Computed values

Within DFT-HSE06, Al on Zn's site next to N on O's site in InGaZnO4 (P2/m) (with its cations ordered, in its lowest form at each charge) (remark: not checked against measurements) is found to have a minimum principal component of the elastic dipole tensor for q = 0 (positive = expansive) of -6.5 eV, a P2 (q = 0), elastic dipole tensor eigenvalue with P1 ≤ P2 ≤ P3 (positive for expansion) of -5.8 eV and a maximum eigenvalue of the elastic dipole tensor Pij for q = 0 (positive = expansive) of -3.2 eV. Ti(N(CH3)2)4 adsorbed on Si-terminated C54-TiSi2(111) precovered with 8.8 Cl per nm² (1.82 nm² cell) was studied in optB88-vdW//rev-vdW-DF2 (remark: the same calculation in rev-vdW-DF2 missed its lab check on clean surfaces; the surface itself rearranges; an adsorbed state may be short-lived; only a state on top of the layer, and a chemisorbed one may have been missed; may include a further rebuilding of the surface), where its ΔE_ads (negative for stable adsorption) equals -1.09 eV.